Calculated properties

| formula | case | theory | remark | result |
|---|---|---|---|---|
| Cu2O(100) with 5.6 bridging OH per nm² (a model of copper's native oxide) | butanal adsorbed, 1.43 nm² cell | transition-state theory on r2SCAN+rVV10 | not checked against measurements | activation energy for molecular desorption from the Arrhenius equation at 250 °C 0.63 eV; lg(A/s⁻¹) for desorption of the undissociated molecule, T = 250 °C 16.8; log10(k<sub>des</sub>/s⁻¹) for molecular desorption at 150 °C 9.2; log10(k<sub>des</sub>/s⁻¹) for molecular desorption at 250 °C 10.7; log10(k<sub>des</sub>/s⁻¹) for molecular desorption at 350 °C 11.6; log10(k<sub>des</sub>/s⁻¹) for molecular desorption at 450 °C 12.3 |
| amorphous Al<sub>2</sub>O<sub>3</sub> MIM capacitor with Ru(0001) electrodes | O atom (bonded to 4 Al at 1.91 to 1.98 Å; 4.7 Å into the amorphous Al2O3 from the electrode's outer plane) in a stack | LAK ΔSCF on r2SCAN geometries | atoms' shifts narrowly missed their lab check; one small model of the interface; the stack has a lower, rebuilt form; the shift's zero is unsure by a few tenths of an eV | O 1s core-electron binding energy shift (ΔCEBE), zeroed at the mean for amorphous Al<sub>2</sub>O<sub>3</sub> lying 3 to 5.5 Å from the metal 0.39 eV |
| Al(N(CH3)2)(CH3)2 adsorbed on Mo(110) | - | r2SCAN+rVV10//rev-vdW-DF2 | the same calculation in rev-vdW-DF2 missed its lab check; some starts fell apart, so it may be short-lived | chemisorption or physisorption energy (negative if bound) -2.76 eV; energy of formation from Al(s), CH<sub>4</sub>(g), NH<sub>3</sub>(g) and H<sub>2</sub>(g) 0.45 eV |
| bare Pt(111) | one impact of a neutral 14.3 eV Xe atom, incident at 45° from the normal, on a line that passes 1.63 Å from Pt at the top and 1.95 Å from Pt at the top, slab at 0 K, depths below the host's highest atom, negative above it | r2SCAN molecular dynamics | one trajectory, not a mean | instantaneous depth of the bombarding particle 89.2 fs into the trajectory -1.69 angstrom; instantaneous depth of the bombarding particle 96.3 fs into the trajectory -1.57 angstrom; instantaneous depth of the bombarding particle 128.4 fs into the trajectory -1.61 angstrom; instantaneous depth of the bombarding particle 171.5 fs into the trajectory -2.52 angstrom; instantaneous depth of the bombarding particle 213.3 fs into the trajectory -3.52 angstrom; instantaneous depth of the bombarding particle 255.2 fs into the trajectory -4.51 angstrom |
| clean RuAl(110) surface | Si atom (in SiH; bonded to H, and to 2 Ru of the surface; one of 2 alike) of reacted Si2H6 (split into 2 × SiH (on Ru) and 4 × H (on Ru)), surface coverage 1.00 nm⁻² | r2SCAN ΔSCF on r2SCAN+rVV10 geometries | its lab check passed, but had no case like this; other products may be lower | Si 2p3/2 XPS peak position on a Fermi-referenced binding-energy scale calibrated with one measured line 99.11 eV |
| clean Cu(111) surface | reaction Ru(EtCp)(NC4H4) → C11H12NRu* + H* (by C-H scission; Ru(EtCp)(NC4H4) = (ethylcyclopentadienyl)(pyrrolyl)ruthenium), 0.88 nm² supercell | RPBE//r2SCAN+rVV10 | r2SCAN+rVV10 missed its lab check on barriers; crowded by its periodic images | ΔE<sub>TS</sub> (vs. separated reactants) 2.95 eV |
| GeCl<sub>2</sub>(NH<sub>3</sub>) → GeCl<sub>2</sub> + NH<sub>3</sub> (gas phase) | - | r2SCAN-D4//ωB97X-D3(BJ) | not checked against measurements | energy required to break the bond at T = 0 K 0.89 eV |
| zirconium-doped wurtzite Al<sub>0.75</sub>Sc<sub>0.25</sub>N (12.5% of the cation sites) with 4.17% compensating cation vacancies | unstressed, disorder represented by a single Al<sub>28</sub>Sc<sub>12</sub>Zr<sub>6</sub>N<sub>48</sub> quasirandom cell | r2SCAN+rVV10 | - | average QTAIM atomic charge of Al 2.49 e; average QTAIM atomic charge of Zr 2.32 e; average QTAIM atomic charge of Sc 1.89 e; average QTAIM atomic charge of N -2.22 e |